GeSi3 (P-4m2) / r²SCAN / density: 3.14 g/cm3 / signed distance to the hull of all other phases (positive above): 8 meV per atom / cohesive energy Ec: 4.46 eV per atom
Ti₃SnN (titanium tin nitride) (P4/mmm, #123) / GGA-PBEsol / density: 6.38 g/cm3 / signed distance to the hull of all other phases (positive above): 106 meV per atom / total DOS at the Fermi energy: 1.24 per eV per atom
Au-Rh-In compound Au₂RhIn (P4/mmm, #123) / r²SCAN / density: 14.92 g/cm3 / signed distance to the hull of all other phases (positive above): 17 meV per atom / cohesive energy Ec: 3.91 eV per atom / total DOS at the Fermi energy: 0.23 per eV per atom
BaP3 (C2/m) / r²SCAN / density: 3.82 g/cm3 / signed distance to the hull of all other phases (positive above): -33 meV per atom / cohesive energy Ec: 3.89 eV per atom
rutile MnO₂ / GGA-PBEsol / density: 5.34 g/cm3 / signed distance to the hull of all other phases (positive above): -82 meV per atom [experiment: density 5.06 g/cm³ (pyrolusite (β), pure material)]
TlGaO₃ (thallium gallium oxide) (Pnma, #62), no spin / r²SCAN+U / density: 9.65 g/cm3
In₂Si₂O₇ (C2/m, #12) / r²SCAN / density: 5.01 g/cm3 / signed distance to the hull of all other phases (positive above): -22 meV per atom / cohesive energy Ec: 5.60 eV per atom [experiment: density 5112 kg/m³]
TlCrS2 (R3m) / r²SCAN / density: 6.42 g/cm3 / signed distance to the hull of all other phases (positive above): 10 meV per atom / cohesive energy Ec: 3.71 eV per atom